DFT results

[r²SCAN] CsSc(CO3)2 (C2/c, monoclinic): electron mass parallel to the b-axis = 0.90 m_e, electron eff. mass (6° off the (100) normal) = 1.0 m_e, conduction-band effective mass at 6° from the c axis = 2.0 m_e
[r²SCAN] HfTi2NiPd3As4 (Pm, monoclinic): nearest-neighbour bond length d(Ni–As) = 2.35 Å, nearest-neighbour bond length d(Pd–As) = 2.45 Å, nearest-neighbour bond length d(Ti–As) = 2.53 Å, nearest-neighbour bond length d(Hf–As) = 2.70 Å
[r²SCAN] Sr2Au3ZnSn4 (P-4m2): Bader partial charge averaged over Sr sites = 1.44 e, Bader partial charge averaged over Au sites = -1.10 e, Bader partial charge averaged over Zn sites = 0.03 e, Bader partial charge averaged over Sn sites = 0.10 e
[r²SCAN] Ti5SbP2 (I4/mcm): Bader partial charge averaged over Ti sites = 1.10 e, Bader partial charge averaged over Sb sites = -1.86 e, Bader partial charge averaged over P sites = -1.81 e
[r²SCAN] InAlIrO6 (P-31c, trigonal): V/N = 11 A^3/atom
[r²SCAN] Mg12AgIn3 (P4/mmm, tetragonal) (remark: metallic, and in good metals electrons carry most of the heat): B/G ratio = 2.00, compressional wave velocity = 4.64 km s⁻¹, shear wave velocity = 2.54 km s⁻¹, average speed of sound = 2.84 km s⁻¹, Debye temperature θD = 303 K, theoretical minimum κL = 0.70 W/m-K
[r²SCAN] Ca4MgIr (C2/c, monoclinic): maximum ρλ over the transport axes = 27.3 ×10⁻¹⁶ Ω m²
[r2SCAN shifted to the HSE06 gap] ZrAuIn (F-43m, cubic): n(0) = 4.50, high-frequency dielectric constant = 20.2, n(589 nm) = 5.08, direct-transition absorption onset at α = 1 × 10⁴ cm⁻¹ = 0.89 eV, computed absorption onset relative to the band gap = 0.21 eV, direct-transition absorption onset at α = 10 × 10⁴ cm⁻¹ = 1.27 eV
[r²SCAN] Zr5CoRu4 (P4/mmm, tetragonal): Zr 4d orbital occupancy per atom = 2.9, mean energy of the filled zirconium 4d states measured from the Fermi level = -2.73 eV, Co 3d orbital occupancy per atom = 7.7, mean energy of the filled cobalt 3d states measured from the Fermi level = -2.36 eV, Ru 4d orbital occupancy per atom = 7.4, mean energy of the filled ruthenium 4d states measured from the Fermi level = -2.70 eV
[r²SCAN] InGaSn (Fmmm, orthorhombic): interband part of Im ε(ω) at a photon energy of 3 eV = 6.8, interband part of Im ε(ω) at a photon energy of 5 eV = 1.4
[r²SCAN] Ti4V2Ga3C3 (C2/c, monoclinic): maximum ρλ over the transport axes = 29.8 ×10⁻¹⁶ Ω m²
[r2SCAN with spin–orbit coupling] Li2BeB2O5 (C2/c): valence-band spin-splitting energy = 0.00 meV, VB spin-splitting coefficient α = 0.00 eV Å, conduction band spin-splitting energy = 0.00 meV, spin-splitting strength α in the conduction band = 0.00 eV Å